Computed values

Calculations on R-3m BaSiF6(10-10) on Pca21 HfO2(100) with r²SCAN+rVV10 yield a separation work of 0.61 J/m2, a d_min (film–substrate) of 2.34 angstrom and an interface dipole of -0.75 eV.
With r²SCAN+rVV10, we obtain for PtSn(101̄0) [P6₃/mmc] deposited on LaMg₂(111) [Fd3̄m] a separation work of 2.49 J/m2, a d_min (film–substrate) of 2.75 angstrom and a work function difference (film minus the substrate) of 1.41 eV.
Calculations on the NaF(001) (rock salt type)–Mo(110) interface with r²SCAN+rVV10 (remark: this method failed a lab check: a work of adhesion's change between two substrates) yield an ideal work of separation (W_sep) of 0.42 J/m2, an effective work of adhesion min(W_sep, 2γ_metal) of 0.42 J/m2 and a contact angle of 151 deg.
With r²SCAN+rVV10, we obtain for the TaN-terminated TaN(0001) (ε-TaN structure)–Cu(111) interface an ideal work of separation (W_sep) of 2.08 J/m2, an effective work of adhesion min(W_sep, 2γ_metal) of 2.08 J/m2, a contact angle of 83 deg and an interlayer distance at the interface of 2.02 angstrom.
Calculations on Sb₂Te₃(0001) [R3̄m] deposited on SrBr₂(110) [P4/n] with r²SCAN+rVV10 yield a separation work of 0.23 J/m2, a d_min (film–substrate) of 3.50 angstrom and an interface dipole of -0.24 eV.
With r²SCAN+rVV10, we obtain for the Y₂Si₂O₇(110) (thortveitite type)–Ir(001) interface (remark: this method failed a lab check: a work of adhesion's change between two substrates) an ideal work of separation (W_sep) of 1.56 J/m2, an effective work of adhesion min(W_sep, 2γ_metal) of 1.56 J/m2 and a contact angle of 124 deg.
With r²SCAN+rVV10, we obtain for the SnO₂(101) (rutile type)–In(101) interface (remark: this method failed its lab check) an ideal work of separation (W_sep) of 1.35 J/m2, an effective work of adhesion min(W_sep, 2γ_metal) of 1.03 J/m2 and a contact angle of 0 deg.
With r²SCAN+rVV10, we obtain for R-3m Pt3Te4(0001) on P42/mmc PtS(101) (remark: this method failed a lab check: work of separation) a separation work of 0.77 J/m2.
With r²SCAN+rVV10, we obtain for I4/mcm TiSb2(101) on Pnma Ru2Si(001) a separation work of 2.52 J/m2, a d_min (film–substrate) of 2.43 angstrom and a work function difference (film minus the substrate) of -0.21 eV.
With r²SCAN+rVV10, we obtain for ZnS(110) [F4̄3m] deposited on FeAs₂(010) [Pnnm] a separation work of 1.13 J/m2, a d_min (film–substrate) of 2.44 angstrom and an interface dipole of 0.21 eV.
Calculations on Cr₂AlC(0001) [P6₃/mmc] deposited on Ca₃SnO(110) [Pm3̄m] with r²SCAN+rVV10 (remark: this method failed a lab check: work of separation) yield a separation work of 1.49 J/m2.
Calculations on MoSi₂(101) [I4/mmm] deposited on Pd₂Si(0001) [P6̄2m] with r²SCAN+rVV10 yield a separation work of 3.05 J/m2, a d_min (film–substrate) of 2.31 angstrom and a work function difference (film minus the substrate) of 0.43 eV.